Calculated properties

[LAK ΔSCF on r²SCAN geometries] amorphous indium zinc oxide with an atomic In:Zn ratio of 2:1, O atom (of a hydroxyl; neighbours In at 2.22 Å (which has 6 O), In at 2.24 Å (6 O), In at 2.65 Å (6 O); H at 0.974 Å; 0.97 Å from the defect) at interstitial H (charge -1; as a hydroxyl; nearest metals Zn at 2.6 Å, In at 2.7 Å, In at 2.8 Å, Zn at 2.9 Å and In at 3.1 Å) (remark: a learned potential made the glass; it may ionize in a larger cell; metals trap two of the electrons, and in HSE06 such forms are almost never as stable as charge +1; without the cell's charged background, about 0.2 eV higher per unit of positive charge): O 1s chemical shift in binding energy, referenced to the average of all O sites in the defect-free film = 1.50 eV
[ωB97M-V//ωB97X-D3(BJ)] the gas-phase dissociative electron attachment e⁻ + CH2FI → CHFI + H⁻ (remark: not checked against measurements): reaction threshold energy from thermochemistry at 0 K = 3.44 eV
[ωB97M-V//r²SCAN+rVV10] amorphous SiO2 with 4.1 OH per nm², reaction O-H* + Ru(C6H6)(chd) → O-Ru(C6H6)(chd·H)* (Ru(C6H6)(chd) = (benzene)(1,3-cyclohexadiene)ruthenium) at a full inhibitor layer of (dimethylamino)trimethylsilane (bound by SiMe3(NMe2) + H* → SiC3H9* + C2H7N; 2.8 per nm²), less one molecule per cell,, 1.45 nm² cell (remark: not checked against measurements; an unconfirmed saddle; one patch of a glass that a learned potential made; the slab has a lower form): ΔE‡ relative to the separated reactants = 0.55 eV, activation barrier from the adsorbed state = 1.37 eV, transition-state energy difference between the inhibited and uninhibited surfaces (inhibited − uninhibited, each at its best site) = 0.87 eV
[r²SCAN+rVV10] BF3 adsorbed on the Ru(0001)(2×2)-O surface with O in hcp hollows at 1/4 ML, coverage 0.99 per nm², intact: energy cost of deforming the surface to its adsorbed geometry = 0.29 eV, deformation energy of the adsorbate = 1.65 eV, interaction energy of adsorbate and substrate frozen in their adsorbed geometries = -2.70 eV, non-local dispersion part of the adsorption energy = -0.26 eV, ΔZPE of adsorption = 0.01 eV, top harmonic vibrational wavenumber of the adsorbate = 1282 1/cm
[r²SCAN+rVV10] a-Ta2O5 (4.7 OH/nm²), tetrakis(dimethylamido)hafnium adsorbed on a full inhibitor layer of (dimethylamino)trimethylsilane (bound by SiMe3(NMe2) + H* → SiC3H9* + C2H7N; 3.9 per nm²), less one molecule per cell,, 1.27 nm² cell (remark: not checked against measurements; one patch of a glass that a learned potential made; the slab has a lower form): non-dissociative adsorption energy (negative if bound) = -0.60 eV
[DFT-r2SCAN] InAs (F-43m) with P on 6.25% of the As sites (1.1×10²¹ cm⁻³), periodic array of neutral dopants, at the undoped r2SCAN+rVV10 lattice, no spin-orbit coupling (remark: not checked against measurements): valence-band shift ΔE_v relative to the undoped crystal, aligned at the host cores = -0.022 eV, Bloch character retained by the valence band edge = 100 %, proportion of the VBM wavefunction residing on P = 4.0 %, shift of the conduction band minimum on doping, referenced to the host atomic cores = -0.001 eV, Bloch character retained by the conduction band edge = 100 %, fraction of the conduction band edge state on phosphorus = 2.9 %
[r²SCAN+rVV10] wurtzite AlN co-doped with Mg (37.5% of cation sites) and W (12.5% of cation sites), stress-free, one quasi-random Al24Mg18W6N48 cell: Bader charge of Al (average) = 2.49 e, Bader charge of Mg (average) = 1.69 e, Bader charge of W (average) = 2.48 e, Bader charge of N (average) = -2.19 e
[rev-vdW-DF2//r²SCAN+rVV10] W(110) bearing 3.5 terrace Cl per nm², etch step *WCl4 + *Cl → WCl5(g) (the W is an adatom, and takes Cl from the terrace), 1.13 nm² cell (remark: not checked against measurements; the open-shell product is less sure): ΔE_rxn (to separated products) = 6.31 eV, energy to desorb the gaseous product = 5.49 eV, desorption energy of the gas-phase product from its most stable adsorbed configuration found = 5.65 eV